{"compound": "CaNi2P4 (010) surface", "space_group": "Fddd", "system": "11.5 Å thick film", "method": "DFT (PBEsol)", "surface energy per unit area [J m⁻²]": 1.1}
{"compound": "CuZnAs", "space_group": "Cmc21", "system": "Si dopant on an As site, 1 out of 8", "method": "DFT (LDA)", "remark": "doubtful: it includes the strain energy of another functional's geometry", "substitution energy E_sub [eV]": 0.1}
{"compound": "WMoGe2Si2", "space_group": "Amm2", "method": "hybrid DFT (HSE06)", "mean atomic volume [A^3/atom]": 14}
{"compound": "AgHgSI", "space_group": "Pmma", "system": "Cl dopant on an I site (6-fold site), 1 out of 8", "method": "SOGGA", "calculated largest energy gap near the Fermi level [eV]": 1.233, "calculated highest occupied to lowest unoccupied eigenvalue gap [eV]": 1.233}
{"compound": "Ta2CS2", "system": "neutral C vacancy in a sheet, 35-atom cell, from the pure elements", "method": "r2SCAN+SOC", "remark": "doubtful", "ΔEf [eV]": 2.2}
{"compound": "akimotoite (MgSiO3)", "system": "Cd dopant on a Si site, 1 out of 8", "method": "MACE-MPA-0 (machine-learned potential)", "substitution energy E_sub [eV]": 8.3}
{"compound": "Ti6NO", "space_group": "R-3", "system": "neutral Ti vacancy, calculated in a cell of 32 atoms", "method": "r2SCAN+rVV10", "DOS near EF (about ±0.4 eV) [states/eV per atom]": 0.729}
{"compound": "SrYAuSe3 (010) surface", "space_group": "P21/m", "system": "4.1 Å thick film", "method": "optB88-vdW", "ionization potential (IP) [eV]": 5.4}
{"compound": "MgBi2O6", "space_group": "P42/mnm", "system": "Na substituting for Bi, 1 in 8", "method": "DFT (r2SCAN)", "total magnetic moment per cell [Bohr magnetons]": 4, "highest spin moment of any atom [Bohr magnetons]": 0.801}
{"compound": "Ti6NbBi", "space_group": "Amm2", "method": "hybrid DFT (HSE06)", "DOS near EF (about ±0.4 eV) [states/eV per atom]": 0.742}
{"compound": "HgCdSTe", "space_group": "R3m", "method": "mBJ", "calculated largest energy gap near the Fermi level [eV]": 0.231, "calculated highest occupied to lowest unoccupied eigenvalue gap [eV]": 0.231}
{"compound": "HfPtSi", "space_group": "Pnma", "system": "Zr dopant on a Hf site, 1 out of 8", "method": "r2SCAN+D3(BJ)+SOC", "remark": "doubtful: it includes the strain energy of another functional's geometry", "substitution energy E_sub [eV]": -0.2}